{"compound": "hafnium zirconate", "space_group": "Pc", "system": "F_O-Ti_Hf associate, polar orthorhombic phase, Hf and Zr in alternate (001) planes, charge +2, spin 1/2, on the O site with 1 Hf and 2 Zr at a mean 2.11 Å, about C1 symmetry, nucleus: F with 2 Zr at 2.11 to 2.24 Å and 1 Ti at 2.44 Å, part of the defect, 2.75 Å from the atom with the most spin", "method": "PBEsol on HSE06 geometries", "remark": "in a test radical the isotropic part was over 25% off the all-electron value", "isotropic ¹⁹F hyperfine coupling a [MHz]": -6.29, "axial ¹⁹F hyperfine coupling b (A∥ = a + 2b) [MHz]": 1.85}
{"compound": "monoclinic HfO2", "space_group": "P21/c", "system": "F on O's site next to Zr on Hf's site, charge 0, spin 1/2, on the O site with 3 Hf at a mean 2.08 Å, about C1 symmetry, nucleus: F with 2 Hf at 2.10 to 2.25 Å and 1 Zr at 2.22 Å, part of the defect, 2.22 Å from the atom with the most spin", "method": "HSE06 hybrid DFT", "remark": "in a test radical the isotropic part was over 25% off the all-electron value", "isotropic ¹⁹F hyperfine coupling a [MHz]": 14.3, "axial ¹⁹F hyperfine coupling b (A∥ = a + 2b) [MHz]": 26.3}